Computed values

monoclinic HfO2 [P21/c], Y on Hf's site next to Zr on Hf's site, charge +1, spin 1, about C1 symmetry, nucleus: Y with 7 O at 2.16 to 2.37 Å, part of the defect, 2.37 Å from the atom with the most spin by r2SCAN on HSE06 geometries => net spin on the atom (in its Voronoi cell) -0.006 electrons
zinc blende SiC, defect pair of phosphorus on the silicon site and a vacancy on the carbon sublattice, 3C polytype, charge +2, spin 1/2, about C3v symmetry, nucleus: Si with 4 C at 1.87 to 1.91 Å, 3.03 Å from the atom with the most spin, mean of 3 alike by DFT-HSE06 => net spin on the atom (in its Voronoi cell) 0.017 electrons, net s spin on the atom (in its PAW sphere) 0.002 electrons, net p spin on the atom (in its PAW sphere) 0.008 electrons, net d spin on the atom (in its PAW sphere) 0.003 electrons
m-ZrO2, defect pair of lanthanum on the zirconium site and nitrogen on the oxygen site, charge -1, spin 1/2, on the O site with 4 Zr at a mean 2.21 Å, about C1 symmetry, nucleus: La with 6 O at 2.24 to 2.46 Å and 1 N at 2.44 Å, part of the defect, 2.44 Å from the atom with the most spin by PBEsol on HSE06 geometries (remark: this charge is never the stable one) => net spin on the atom (in its Voronoi cell) 0.054 electrons
Si, defect pair of a substitutional gold atom and a substitutional tin atom, charge +1, spin 1, about C3v symmetry, nucleus: Si with 4 Si at 2.35 to 2.36 Å, 5.94 Å from the atom with the most spin, mean of 6 alike by DFT-HSE06 (remark: the ground state is unsure) => net spin on the atom (in its Voronoi cell) 0.032 electrons, net s spin on the atom (in its PAW sphere) 0.002 electrons, net p spin on the atom (in its PAW sphere) 0.013 electrons, net d spin on the atom (in its PAW sphere) 0.001 electrons
α-Al2O3 [#167], sodium on the aluminum site, charge +1, spin 3/2, about C3 symmetry, nucleus: Al with 6 O at 1.83 to 2.00 Å, 1.86 Å from the atom with the most spin, mean of 3 alike by DFT-HSE06 (remark: the ground state is unsure) => net spin on the atom (in its Voronoi cell) -0.004 electrons, net s spin on the atom (in its PAW sphere) -0.002 electrons, net p spin on the atom (in its PAW sphere) -0.004 electrons
zinc blende SiGe, manganese on the silicon site, an ordered alloy, charge +1, spin 1, about Td symmetry, nucleus: Mn with 4 Ge at 2.51 Å, part of the defect and with the most spin by DFT-HSE06 (remark: may be spin-contaminated) => net spin on the atom (in its Voronoi cell) 4.193 electrons, net s spin on the atom (in its PAW sphere) 0.044 electrons, net p spin on the atom (in its PAW sphere) -0.025 electrons, net d spin on the atom (in its PAW sphere) 3.995 electrons
GaAs, gold on the gallium site, charge 0, spin 1, about C3v symmetry, nucleus: As with 4 Ga at 2.45 to 2.47 Å, 6.19 Å from the atom with the most spin, mean of 6 alike by DFT-HSE06 (remark: the ground state is unsure; sensitive to the k-mesh) => net spin on the atom (in its Voronoi cell) 0.042 electrons, net s spin on the atom (in its PAW sphere) 0.001 electrons, net p spin on the atom (in its PAW sphere) 0.025 electrons
C [Fd-3m], Mg on C's site next to O on C's site, charge +2, spin 1, about C3v symmetry, nucleus: C with 4 C at 1.53 to 1.55 Å, 2.33 Å from the atom with the most spin, mean of 6 alike by r2SCAN on HSE06 geometries => net spin on the atom (in its Voronoi cell) 0.037 electrons
AlN, defect pair of zirconium on the aluminum site and a vacancy on the nitrogen sublattice, charge 0, spin 1, about Cs symmetry, nucleus: Al with 4 N at 1.88 to 1.90 Å, 3.31 Å from the atom with the most spin, mean of 2 alike by DD-PBE0 on HSE06 geometries => net spin on the atom (in its Voronoi cell) 0.003 electrons
low quartz (SiO2), defect pair of zirconium on the silicon site and fluorine in an interstitial position, charge 0, spin 1/2, about C1 symmetry, nucleus: Si with 4 O at 1.60 to 1.67 Å, 1.67 Å from the atom with the most spin by DD-PBE0 on HSE06 geometries => net spin on the atom (in its Voronoi cell) -0.011 electrons
zinc-blende InP [F-43m], Cd on In's site next to Cd on In's site, charge -1, spin 1/2, about C2v symmetry, nucleus: P with 3 In at 2.54 to 2.55 Å and 1 Cd at 2.58 Å, 4.14 Å from the atom with the most spin, mean of 2 alike by PBEsol on HSE06 geometries (remark: probably depends on the cell's size) => net spin on the atom (in its Voronoi cell) 0.076 electrons
β-Si3N4, defect pair of oxygen on the nitrogen site and antisite silicon on the nitrogen sublattice, charge -1, spin 1/2, on the N site with 3 Si at a mean 1.74 Å and the N site with 3 Si at a mean 1.74 Å, about C1 symmetry, nucleus: Si with 1 O at 1.66 Å, 2 N at 1.73 to 1.75 Å and 1 Si at 2.17 Å, 3.22 Å from the atom with the most spin by r2SCAN on HSE06 geometries => net spin on the atom (in its Voronoi cell) 0.017 electrons
HfZrO4 [#7], defect pair of fluorine on the oxygen site and lanthanum on the zirconium site, polar orthorhombic phase, Hf and Zr in alternate (001) planes, charge +1, spin 1/2, on the O site with 2 Hf and 1 Zr at a mean 2.11 Å, about C1 symmetry, nucleus: F with 2 Hf at 2.11 to 2.19 Å and 1 La at 2.47 Å, part of the defect, 3.42 Å from the atom with the most spin by DFT-HSE06 (remark: a lower, rearranged state exists) => net spin on the atom (in its Voronoi cell) 0.000 electrons
HfSiO4 [#141], defect pair of fluorine on the oxygen site and phosphorus on the silicon site, charge -1, spin 1/2, about C1 symmetry, nucleus: P with 3 O at 1.66 to 1.78 Å and 1 Si at 2.45 Å, part of the defect and with the most spin by r2SCAN on HSE06 geometries (remark: this charge is never the stable one) => net spin on the atom (in its Voronoi cell) 0.503 electrons
anatase TiO2 [#141], defect pair of aluminum on the titanium site and fluorine on the oxygen site, charge +1, spin 1/2, about C1 symmetry, nucleus: Al with 5 O at 1.84 to 1.94 Å and 1 F at 1.90 Å, part of the defect, 1.94 Å from the atom with the most spin by r2SCAN on HSE06 geometries (remark: a lower, rearranged state exists) => net spin on the atom (in its Voronoi cell) -0.006 electrons
GaP, defect pair of silicon on the gallium site and tellurium on the phosphorus site, charge +1, spin 1/2, about C3v symmetry, nucleus: Te with 3 Ga at 2.64 Å and 1 Si at 2.87 Å, part of the defect, 2.87 Å from the atom with the most spin by DD-PBE0 on HSE06 geometries (remark: this charge is never the stable one) => net spin on the atom (in its Voronoi cell) 0.034 electrons
BN [F-43m], Si on B's site next to a vacancy of N, charge +1, spin 1/2, about Cs symmetry, nucleus: Si with 3 N at 1.76 to 1.81 Å, part of the defect, 2.27 Å from the atom with the most spin by DD-PBE0 on HSE06 geometries => net spin on the atom (in its Voronoi cell) 0.164 electrons
tetragonal rutile SnO2, chromium on the tin site, charge -1, spin 3/2, about D2h symmetry, nucleus: Sn with 6 O at 2.04 to 2.09 Å, 3.68 Å from the atom with the most spin, mean of 4 alike by r2SCAN on HSE06 geometries => net spin on the atom (in its Voronoi cell) 0.002 electrons
cubic Y2O3 [Ia-3], Hf on Y's site next to a vacancy of O, charge 0, spin 1/2, on the Y site with 6 O at a mean 2.28 Å, about C1 symmetry, nucleus: Hf with 5 O at 2.06 to 2.23 Å, part of the defect, 4.1 Å from the atom with the most spin by DD-PBE0 on HSE06 geometries => net spin on the atom (in its Voronoi cell) 0.062 electrons